DFT results

With binary-encounter-Bethe (BEB) theory on Hartree-Fock orbitals with an ωB97M-V threshold, we obtain for gaseous In(SiCl3)Cl2 (name: dichloro(trichlorosilyl)indium) (remark: not checked against measurements) a peak electron-impact TICS of 20.4 Å² and an electron ionization (EI) cross-section peak energy of 73 eV.
Calculations on gaseous SnH2(PH3) (name: dihydrido(phosphine)tin) with binary-encounter-Bethe (BEB) theory on Hartree-Fock orbitals with an ωB97M-V threshold (remark: not checked against measurements) yield a peak electron-impact TICS of 10.5 Å² and an electron ionization (EI) cross-section peak energy of 52 eV.
With binary-encounter-Bethe (BEB) theory on Hartree-Fock orbitals with an ωB97M-V threshold, we obtain for gaseous Nb(OEt)2 (name: diethoxoniobium) (remark: not checked against measurements; Hartree-Fock's electronic state may differ from DFT's) a peak electron-impact TICS of 18.9 Å² and an electron ionization (EI) cross-section peak energy of 78 eV.
Calculations on gaseous GeCl4 (name: germanium tetrachloride) with binary-encounter-Bethe (BEB) theory on Hartree-Fock orbitals with an ωB97M-V threshold yield a peak electron-impact TICS of 14.5 Å².
Calculations on gaseous TaPhF4 (name: tetrafluoro(phenyl)tantalum) with binary-encounter-Bethe (BEB) theory on Hartree-Fock orbitals with an ωB97M-V threshold (remark: not checked against measurements; Hartree-Fock's electronic state may differ from DFT's) yield a peak electron-impact TICS of 18.1 Å² and an electron ionization (EI) cross-section peak energy of 92 eV.
Calculations on gaseous GaH2Cl (name: chlorodihydridogallium) with binary-encounter-Bethe (BEB) theory on Hartree-Fock orbitals with an ωB97M-V threshold (remark: not checked against measurements) yield a peak electron-impact TICS of 6.94 Å² and an electron ionization (EI) cross-section peak energy of 70 eV.
Calculations on gaseous GeH3(NiPr2) (name: (diisopropylamino)germane) with binary-encounter-Bethe (BEB) theory on Hartree-Fock orbitals with an ωB97M-V threshold (remark: not checked against measurements) yield a peak electron-impact TICS of 22.4 Å² and an electron ionization (EI) cross-section peak energy of 73 eV.
With binary-encounter-Bethe (BEB) theory on Hartree-Fock orbitals with an ωB97M-V threshold, we obtain for gaseous SnH2(SiH3) (name: dihydrido(silyl)tin) (remark: not checked against measurements) a peak electron-impact TICS of 9.77 Å² and an electron ionization (EI) cross-section peak energy of 54 eV.
With binary-encounter-Bethe (BEB) theory on Hartree-Fock orbitals with an ωB97M-V threshold, we obtain for gaseous ZrOI2 (name: diiodooxozirconium) (remark: not checked against measurements; Hartree-Fock's electronic state may differ from DFT's) a peak electron-impact TICS of 15.1 Å² and an electron ionization (EI) cross-section peak energy of 61 eV.
Calculations on gaseous SiHMe(OEt) (name: ethoxohydrido(methyl)silicon) with binary-encounter-Bethe (BEB) theory on Hartree-Fock orbitals with an ωB97M-V threshold (remark: not checked against measurements) yield a peak electron-impact TICS of 13.2 Å² and an electron ionization (EI) cross-section peak energy of 74 eV.
Calculations on gaseous Ga(NEt2) (name: (diethylamido)gallium) with binary-encounter-Bethe (BEB) theory on Hartree-Fock orbitals with an ωB97M-V threshold (remark: not checked against measurements) yield a peak electron-impact TICS of 16.4 Å² and an electron ionization (EI) cross-section peak energy of 73 eV.
With binary-encounter-Bethe (BEB) theory on Hartree-Fock orbitals with an ωB97M-V threshold, we obtain for gaseous MoCl2Br2 (name: dibromodichloromolybdenum) (remark: not checked against measurements; Hartree-Fock's electronic state may differ from DFT's) a peak electron-impact TICS of 17.4 Å² and an electron ionization (EI) cross-section peak energy of 69 eV.
With binary-encounter-Bethe (BEB) theory on Hartree-Fock orbitals with an ωB97M-V threshold, we obtain for gaseous IrO2F (name: fluorodioxoiridium) (remark: not checked against measurements; its ionization threshold is unsure; Hartree-Fock's electronic state may differ from DFT's) a peak electron-impact TICS of 7.63 Å² and an electron ionization (EI) cross-section peak energy of 104 eV.
With binary-encounter-Bethe (BEB) theory on Hartree-Fock orbitals with an ωB97M-V threshold, we obtain for gaseous SnBr3I (name: tribromoiodotin) (remark: not checked against measurements) a peak electron-impact TICS of 19.7 Å² and an electron ionization (EI) cross-section peak energy of 60 eV.
Calculations on gaseous NbCl5(OH2) (name: aquapentachloroniobium) with binary-encounter-Bethe (BEB) theory on Hartree-Fock orbitals with an ωB97M-V threshold (remark: not checked against measurements; Hartree-Fock's electronic state may differ from DFT's) yield a peak electron-impact TICS of 20.6 Å² and an electron ionization (EI) cross-section peak energy of 74 eV.
Calculations on gaseous GeEtCl2 (name: dichloro(ethyl)germanium) with binary-encounter-Bethe (BEB) theory on Hartree-Fock orbitals with an ωB97M-V threshold (remark: not checked against measurements) yield a peak electron-impact TICS of 14.7 Å² and an electron ionization (EI) cross-section peak energy of 70 eV.
With binary-encounter-Bethe (BEB) theory on Hartree-Fock orbitals with an ωB97M-V threshold, we obtain for gaseous V(CF3)Cl3 (name: trichloro(trifluoromethyl)vanadium) (remark: not checked against measurements; Hartree-Fock's electronic state may differ from DFT's) a peak electron-impact TICS of 15.0 Å² and an electron ionization (EI) cross-section peak energy of 89 eV.
With binary-encounter-Bethe (BEB) theory on Hartree-Fock orbitals with an ωB97M-V threshold, we obtain for gaseous RuF3Cl (name: chlorotrifluororuthenium) (remark: not checked against measurements; its ionization threshold is unsure; Hartree-Fock's electronic state may differ from DFT's; a ground state's spin is unsure) a peak electron-impact TICS of 8.95 Å² and an electron ionization (EI) cross-section peak energy of 104 eV.
Calculations on gaseous Ta(NEt)Cl3 (name: trichloro(ethylimido)tantalum) with binary-encounter-Bethe (BEB) theory on Hartree-Fock orbitals with an ωB97M-V threshold (remark: not checked against measurements; Hartree-Fock's electronic state may differ from DFT's) yield a peak electron-impact TICS of 19.9 Å² and an electron ionization (EI) cross-section peak energy of 74 eV.
With binary-encounter-Bethe (BEB) theory on Hartree-Fock orbitals with an ωB97M-V threshold, we obtain for gaseous Si(SiCl3) (name: (trichlorosilyl)silicon) (remark: not checked against measurements) a peak electron-impact TICS of 15.5 Å² and an electron ionization (EI) cross-section peak energy of 64 eV.
With binary-encounter-Bethe (BEB) theory on Hartree-Fock orbitals with an ωB97M-V threshold, we obtain for gaseous [GaBr3]2 (name: gallium tribromide dimer) (remark: not checked against measurements) a peak electron-impact TICS of 26.4 Å² and an electron ionization (EI) cross-section peak energy of 66 eV.
With binary-encounter-Bethe (BEB) theory on Hartree-Fock orbitals with an ωB97M-V threshold, we obtain for gaseous IrF2Cl (name: chlorodifluoroiridium) (remark: not checked against measurements; Hartree-Fock's electronic state may differ from DFT's) a peak electron-impact TICS of 9.16 Å² and an electron ionization (EI) cross-section peak energy of 94 eV.
Calculations on gaseous GaMe(OH) (name: hydroxo(methyl)gallium) with binary-encounter-Bethe (BEB) theory on Hartree-Fock orbitals with an ωB97M-V threshold (remark: not checked against measurements) yield a peak electron-impact TICS of 7.83 Å² and an electron ionization (EI) cross-section peak energy of 79 eV.
With binary-encounter-Bethe (BEB) theory on Hartree-Fock orbitals with an ωB97M-V threshold, we obtain for gaseous WO2Me (name: methyldioxotungsten) (remark: not checked against measurements; Hartree-Fock's electronic state may differ from DFT's) a peak electron-impact TICS of 9.45 Å² and an electron ionization (EI) cross-section peak energy of 86 eV.